Relaxed structures from a DFT study of the aqueous equilibrium [Hf(C2O4)2(OH)2(H2O)]²⁻ + C2H2O4 ⇌ [Hf(C2O4)3(H2O)2]²⁻ + H2O; ligand, in any protonation state: oxalate

They can include metastable forms and fragments. Learned potentials proposed many of the starting structures.

A dissolved species (6 C, 4 H, 1 Hf and 14 O atoms, charge -2, singlet), relaxed in B3LYP-D4 in a continuum of water:
25
pbc="F F F"
Hf 0.065 -0.093 -0.012
O -0.893 0.153 -1.955
C -1.853 0.99 -2.14
O -2.454 1.18 -3.193
C -2.204 1.786 -0.849
O -1.462 1.456 0.149
O -3.099 2.627 -0.839
O 1.203 1.608 0.735
C 2.284 2.008 0.162
O 2.991 2.943 0.527
C 2.643 1.17 -1.102
O 1.792 0.234 -1.333
O 3.643 1.421 -1.769
O -0.401 -0.035 2.145
C -1.339 -0.761 2.635
O -1.697 -0.79 3.811
C -2.034 -1.661 1.567
O -1.523 -1.527 0.391
O -2.966 -2.402 1.866
O 0.514 -2.053 -1.165
O 1.674 -1.288 1.126
H 0.936 -1.924 -2.03
H -0.272 -2.603 -1.319
H 2.472 -1.538 0.631
H 1.977 -0.897 1.961

A dissolved species (6 C, 2 H, 1 Hf and 13 O atoms, charge -2, singlet), relaxed in B3LYP-D4 in a continuum of water:
22
pbc="F F F"
Hf -0.19 -0.008 0.172
O -1.695 -1.32 -0.582
C -1.87 -1.493 -1.854
O -2.669 -2.263 -2.37
C -0.932 -0.587 -2.716
O -0.141 0.132 -1.999
O -0.993 -0.604 -3.941
O -0.885 2.018 -0.022
C -0.056 3 -0.151
O -0.349 4.176 -0.322
C 1.435 2.538 -0.06
O 1.551 1.261 0.089
O 2.353 3.345 -0.124
O 1.26 -1.543 -0.337
C 1.907 -2.175 0.581
O 2.743 -3.055 0.406
C 1.518 -1.709 2.018
O 0.601 -0.796 2.007
O 2.046 -2.184 3.014
O -1.799 0.218 1.746
H -2.281 1.062 1.786
H -1.554 -0.015 2.658

A dissolved species (6 C, 4 H, 1 Hf and 14 O atoms, charge -2, singlet), relaxed in B3LYP-D4 in a continuum of water:
25
pbc="F F F"
Hf 0.023 0.041 -0.083
O 0.25 1.833 1.185
C 1.405 2.347 1.407
O 1.642 3.327 2.111
C 2.555 1.592 0.675
O 2.132 0.578 -0.001
O 3.722 1.961 0.763
O -0.185 -0.772 1.905
C 0.26 -1.939 2.228
O 0.174 -2.461 3.334
C 0.948 -2.662 1.034
O 0.93 -1.958 -0.041
O 1.437 -3.781 1.162
O -2.015 0.674 0.477
C -3.05 0.158 -0.079
O -4.222 0.442 0.161
C -2.689 -0.92 -1.144
O -1.417 -1.09 -1.266
O -3.559 -1.517 -1.771
O -0.337 1.839 -1.47
O 0.938 -0.325 -2.194
H -0.502 1.65 -2.408
H -1.008 2.481 -1.189
H 1.91 -0.34 -2.188
H 0.656 -1.158 -2.608

A dissolved species (6 C, 4 H, 1 Hf and 14 O atoms, charge -2, singlet), relaxed in B3LYP-D4 in a continuum of water:
25
pbc="F F F"
Hf -0.015 0.032 -0.09
O 1.797 -0.007 -1.291
C 2.815 -0.726 -0.967
O 3.862 -0.823 -1.601
C 2.596 -1.499 0.366
O 1.441 -1.269 0.883
O 3.465 -2.234 0.829
O 0.402 2.176 -0.366
C 0.544 2.963 0.64
O 0.758 4.172 0.591
C 0.421 2.221 2.005
O 0.198 0.96 1.87
O 0.534 2.823 3.069
O -1.243 -1.236 1.239
C -1.704 -2.362 0.83
O -2.385 -3.15 1.484
C -1.316 -2.679 -0.648
O -0.626 -1.739 -1.197
O -1.658 -3.729 -1.185
O -0.655 0.671 -2.225
O -2.151 0.904 0.036
H -1.459 0.254 -2.577
H -0.764 1.629 -2.342
H -2.577 0.831 0.906
H -2.28 1.82 -0.26

A dissolved species (6 C, 4 H, 1 Hf and 14 O atoms, charge -2, singlet), relaxed in B3LYP-D4 in a continuum of water:
25
pbc="F F F"
Hf -0.055 0.081 -0.008
O 1.737 0.342 -1.239
C 2.525 1.345 -1.078
O 3.532 1.589 -1.739
C 2.083 2.278 0.089
O 1.009 1.871 0.671
O 2.727 3.282 0.383
O 0.084 -0.275 2.146
C 0.631 -1.339 2.62
O 0.728 -1.637 3.807
C 1.193 -2.265 1.502
O 1.005 -1.782 0.323
O 1.749 -3.327 1.768
O -0.455 -1.053 -1.861
C -1.504 -1.784 -1.972
O -1.815 -2.466 -2.947
C -2.411 -1.743 -0.705
O -1.949 -0.966 0.215
O -3.446 -2.398 -0.639
O -0.889 1.547 -1.574
O -1.581 1.526 0.98
H -0.504 1.483 -2.463
H -0.894 2.49 -1.341
H -2.312 1.073 1.431
H -1.187 2.13 1.631

A dissolved species (6 C, 2 H, 1 Hf and 13 O atoms, charge -2, singlet), relaxed in B3LYP-D4 in a continuum of water:
22
pbc="F F F"
Hf -0.235 0.04 -0.122
O -0.008 -1.591 -1.485
C 0.669 -2.649 -1.171
O 0.899 -3.599 -1.907
C 1.189 -2.61 0.301
O 0.882 -1.516 0.908
O 1.816 -3.552 0.774
O 0.246 1.179 1.652
C -0.466 1.064 2.723
O -0.279 1.647 3.784
C -1.659 0.069 2.549
O -1.723 -0.419 1.353
O -2.422 -0.182 3.472
O 1.802 0.575 -0.661
C 2.052 1.68 -1.275
O 3.154 2.079 -1.635
C 0.765 2.522 -1.544
O -0.309 1.925 -1.138
O 0.817 3.618 -2.085
O -2.213 0.098 -1.215
H -2.794 -0.675 -1.112
H -2.183 0.296 -2.166

A dissolved species (6 C, 2 H, 1 Hf and 13 O atoms, charge -2, singlet), relaxed in B3LYP-D4 in a continuum of water:
22
pbc="F F F"
Hf -0.002 0.037 -0.038
O 0.348 -2.085 -0.137
C -0.639 -2.92 -0.107
O -0.555 -4.14 -0.159
C -2.024 -2.206 0.006
O -1.916 -0.919 0.013
O -3.067 -2.844 0.074
O -1.03 0.972 -1.678
C -0.424 1.25 -2.784
O -0.918 1.802 -3.759
C 1.069 0.795 -2.776
O 1.416 0.258 -1.652
O 1.79 0.951 -3.752
O 0.007 2.061 0.683
C -0.097 2.331 1.944
O -0.05 3.444 2.449
C -0.302 1.049 2.816
O -0.3 -0.033 2.115
O -0.445 1.127 4.031
O 2.097 -0.057 0.835
H 2.812 -0.305 0.226
H 2.23 -0.566 1.652

A dissolved species with 12 outer waters (6 C, 28 H, 1 Hf and 26 O atoms, charge -2, singlet), relaxed in B3LYP-D4 in a continuum of water:
61
pbc="F F F"
Hf 0.164 -0.788 -0.084
O -1.046 -0.839 -1.95
C -2.122 -0.16 -2.072
O -2.857 -0.148 -3.061
C -2.449 0.681 -0.804
O -1.557 0.55 0.115
O -3.454 1.381 -0.722
O 0.986 1.003 0.895
C 1.769 1.809 0.288
O 2.341 2.78 0.79
C 1.981 1.441 -1.207
O 1.358 0.37 -1.548
O 2.686 2.123 -1.949
O -0.315 -0.956 2.099
C -1.13 -1.852 2.528
O -1.536 -1.97 3.684
C -1.605 -2.811 1.404
O -1.156 -2.484 0.251
O -2.339 -3.772 1.641
O 0.983 -2.505 -1.3
O 2.104 -1.447 0.766
H 1.637 -2.253 -2.005
H 0.28 -3.046 -1.761
H 2.485 -2.302 0.522
H 2.615 -1.062 1.551
O 3.986 4.508 -1.487
H 3.767 4.843 -0.604
H 3.486 3.661 -1.56
O 2.671 1.995 3.484
H 2.559 2.405 2.599
H 1.757 1.722 3.734
O -2.07 2.053 2.456
H -1.885 1.566 1.624
H -1.283 1.872 3.013
O 2.554 -1.482 -3.238
H 2.258 -0.632 -2.849
H 3.513 -1.504 -3.097
O 0.118 1.063 3.94
H 0.04 0.287 3.335
H -0.153 0.737 4.811
O -2.627 -5.106 -0.833
H -2.378 -6.034 -0.704
H -2.543 -4.692 0.056
O -3.598 0.183 3.892
H -3.113 0.863 3.369
H -2.971 -0.56 3.944
O -0.999 -3.74 -2.619
H -1.575 -4.233 -1.984
H -1.419 -2.868 -2.71
O 3.458 -0.51 2.783
H 4.405 -0.487 2.579
H 3.22 0.423 3.04
O 6.692 3.999 -1.733
H 6.904 3.302 -1.096
H 5.725 4.16 -1.614
O -5.783 2.14 -2.148
H -5.561 1.883 -3.069
H -4.991 1.857 -1.648
O -4.714 1.253 -4.601
H -4.056 0.756 -4.067
H -5.22 0.572 -5.068

A dissolved species with 12 outer waters (6 C, 28 H, 1 Hf and 26 O atoms, charge -2, singlet), relaxed in B3LYP-D4 in a continuum of water:
61
pbc="F F F"
Hf -0.561 0.376 0.104
O -1.806 0.513 -1.739
C -2.894 1.188 -1.717
O -3.817 1.089 -2.528
C -2.976 2.162 -0.507
O -2.012 1.99 0.329
O -3.883 2.982 -0.409
O 0.637 2.076 0.898
C 1.625 2.537 0.239
O 2.442 3.37 0.65
C 1.745 1.915 -1.183
O 0.805 1.087 -1.432
O 2.667 2.191 -1.955
O -0.912 0.347 2.303
C -1.834 -0.386 2.808
O -2.087 -0.498 4.009
C -2.648 -1.16 1.733
O -2.226 -0.946 0.543
O -3.593 -1.889 2.034
O -0.101 -1.489 -1.084
O 1.213 -0.665 0.999
H -0.116 -1.398 -2.066
H -0.578 -2.332 -0.856
H 1.962 -0.892 0.372
H 1.585 -0.278 1.84
O 2.607 -0.428 -3.304
H 2.682 0.517 -3.065
H 1.652 -0.552 -3.473
O 4.243 5.292 -0.377
H 3.593 4.65 -0.027
H 4.649 4.801 -1.123
O -3.907 -2.153 5.32
H -3.671 -1.982 6.244
H -3.29 -1.59 4.801
O -3.96 -1.79 -2.771
H -3.085 -2.03 -3.112
H -3.952 -0.811 -2.762
O -1.322 -3.773 -0.395
H -2.314 -3.69 -0.428
H -1.099 -4.573 -0.894
O 2.825 2.902 3.372
H 2.711 3.17 2.431
H 3.783 2.903 3.517
O 1.72 0.361 3.409
H 2.13 1.26 3.41
H 0.758 0.525 3.37
O -0.27 -0.785 -3.699
H -0.724 -1.359 -4.335
H -0.963 -0.207 -3.315
O -4.005 -3.342 -0.417
H -4.058 -2.707 -1.167
H -4.008 -2.794 0.396
O 5.049 3.554 -2.448
H 4.24 3.039 -2.239
H 5.783 2.982 -2.179
O 3.182 -1.231 -0.693
H 3.388 -2.178 -0.699
H 2.947 -1.011 -1.629
O 0.055 -3.133 1.992
H 0.462 -2.298 1.69
H -0.466 -3.428 1.216
